{"compound": "o-HfO2 (Pca2₁, polar) with 6.25% of O sites vacant and uncompensated", "system": "zero stress, Hf32O60 supercell, homogeneous switching via Pbcm with O atoms crossing the cation planes", "method": "HSE06 on r2SCAN+rVV10 geometries", "calculated band-gap energy (at the transition state) [eV]": 2.25}
{"compound": "5-layer stack of BN in Ab Bc Cb Bc Ca stacking", "system": "sites labeled bottom to top, uppercase for anions and lowercase for cations", "method": "rev-vdW-DF2", "remark": "not checked against measurements", "calculated band-gap energy [eV]": 4.09}
{"compound": "GaN (wurtzite), Mg content 16.7% and Hf content 16.7% of cation sites", "system": "no applied stress, one SQS realization with cell contents Ga32Mg8Hf8N48", "method": "hybrid DFT (HSE06)", "remark": "this method missed its lab check", "calculated band-gap energy (counting any defect levels) [eV]": 2.88}
{"compound": "the 180° domain wall on (100) in polar orthorhombic (Pca21) ZrO2", "system": "with the tetragonal pattern kept and the polar layers shifted by half a cell, strained across the polar axis by 0% along a and +3% along b", "method": "r2SCAN+rVV10", "remark": "not checked against measurements", "calculated band-gap energy (of a single domain, on the supercell's k-mesh) [eV]": 4.31, "calculated band-gap energy (with the walls, on the supercell's k-mesh) [eV]": 4.34, "valence band maximum relative to that of a single domain [eV]": -0.02, "CBM relative to the single-domain CBM [eV]": 0.02}
{"compound": "5-layer stack of MoS2 in AbA CaC AbA BcB CaC stacking", "system": "sites labeled bottom to top, uppercase for anions and lowercase for cations", "method": "HSE06 on r2SCAN+rVV10 geometries", "remark": "not checked against measurements", "calculated band-gap energy [eV]": 1.46}
{"compound": "polar orthorhombic (Pca21) HfO2", "system": "(111) film at +3% biaxial strain", "method": "HSE06 on r2SCAN+rVV10 geometries", "remark": "not checked against measurements", "calculated band-gap energy [eV]": 6.09}
{"compound": "bilayer of GaSe-type In2SSe (S-In-In-Se from the bottom) on InSe in AbbA BccB stacking", "system": "atomic planes listed from the bottom, A/B/C for anions, layers strained to share one in-plane unit cell", "method": "HSE06 on r2SCAN+rVV10 geometries", "remark": "not checked against measurements", "calculated band-gap energy [eV]": 1.91}
{"compound": "GaN (wurtzite), Mg content 12.5% and Hf content 12.5% of cation sites", "system": "no applied stress, one SQS realization with cell contents Ga36Mg6Hf6N48", "method": "DFT (r2SCAN)", "remark": "the same calculation in HSE06 missed its lab check", "calculated band-gap energy (counting any defect levels) [eV]": 2.03}
{"compound": "Hf0.5Zr0.5O2 in the polar orthorhombic Pca2_1 structure with Al replacing 6.25% and Sc replacing 6.25% of the cations, charge-balanced by vacancies on 3.12% of the O sites", "system": "stress-free, single Hf14Zr14Al2Sc2O62 special quasirandom structure, lowest-barrier path found without constraints for polarization reversal in 32 formula units", "method": "HSE06 on r2SCAN+rVV10 geometries", "remark": "a more distorted form of the stress-free polar phase is lower", "calculated band-gap energy (at the transition state) [eV]": 5.04}
{"compound": "Ge-doped polar orthorhombic Hf0.25Zr0.75O2 (Pca2₁) with Ge on 6.25% of cation sites", "system": "no applied stress, one SQS realization with cell contents Zr23Hf7Ge2O64", "method": "DFT (r2SCAN)", "remark": "not checked against measurements", "calculated band-gap energy (counting any defect levels) [eV]": 4.37}
{"compound": "wurtzite AlN with Mg on 25% of the cation sites and Si on 25% of the cation sites", "system": "stress-free, one quasi-random Al24Mg12Si12N48 cell", "method": "DFT-LDA", "remark": "the same calculation in HSE06 missed its lab check", "calculated band-gap energy (counting any defect levels) [eV]": 2.98}
{"compound": "P21/c ZrO2 with 3.12% of the cations replaced by Mg and 3.12% by Mo", "system": "no applied stress, one SQS realization with cell contents Zr30MgMoO64", "method": "hybrid DFT (HSE06)", "remark": "not checked against measurements", "calculated band-gap energy (counting any defect levels) [eV]": 3.19}